With HSE06, we obtain for Be on C's site next to a vacancy of C in C in Fd-3m (charge +1, spin 1/2, about Cs symmetry, nucleus: C with 4 C at 1.52 to 1.56 Å, 3.99 Å from the atom with the most spin, mean of 4 alike) (remark: may not be the lowest state of this charge) a carbon-13 contact hyperfine coupling of 12.6 MHz, an anisotropic ¹³C HFC A_aniso (A∥ = A_iso + 2A_aniso) of 1.82 MHz, an atomic spin population (Voronoi partitioning) of 0.015 electrons, a s-projected spin magnetization within the atom's PAW sphere of 0.002 electrons and a l = 1 component of the spin population in the atom's PAW sphere of 0.008 electrons. Calculations on Mg on Si's site next to Sc on Si's site in 4H-SiC in P63mc (4H polytype, charge +1, spin 2, on the hexagonal site of Si and the quasi-cubic site of Si, about Cs symmetry, nucleus: C with 4 Si at 1.87 to 1.90 Å, 2.8 Å from the atom with the most spin, mean of 2 alike) with HSE06 (remark: the ground state is unsure) yield a carbon-13 contact hyperfine coupling of 4.40 MHz, an anisotropic ¹³C HFC A_aniso (A∥ = A_iso + 2A_aniso) of 1.82 MHz, an atomic spin population (Voronoi partitioning) of 0.068 electrons, a s-projected spin magnetization within the atom's PAW sphere of 0.004 electrons and a l = 1 component of the spin population in the atom's PAW sphere of 0.040 electrons.